WO2Cl2 (No. 9), two-dimensional structure, 1 layer | rVV10 | CBM depth below vacuum 6.01 eV
Ti2MnRh2CoAl2 (No. 115), point defect Ni_Co, 1 in 4 | DFT-HSE06 (remark: doubtful: the average over energy may be far from the value at the Fermi level itself, and can even change the other way) | density of electronic states g(E) within roughly 0.4 eV on either side of the Fermi level 0.159 states/eV per atom
Ba5Nb4O15 (P-3m1), Pd substituting for Nb (3-fold site), 1 in 4 | MACE-MPA-0 (machine-learned potential) | substitution energy 9.42 eV
RuRh2Pt6 (C2/m) | DFT-PBEsol | formation energy from the elements 0.00 eV/atom
ScAuSnS2Se(010) surface (No. 63), 21.0 Å film | DFT-HSE06 | calculated band gap 1.39 eV
Bi4Y3InO12 (No. 1) | rSCAN (remark: doubtful: it includes the strain energy of another functional's geometry) | formation energy from the elements -2.35 eV/atom
ordered In0.5Al0.5Sb(11-20) surface (No. 160), 4.5 Å film | DFT-r2SCAN | surface energy per unit area 0.44 J/m²
WC-type ZrSe | DFT-r2SCAN | calculated band gap 0.00 eV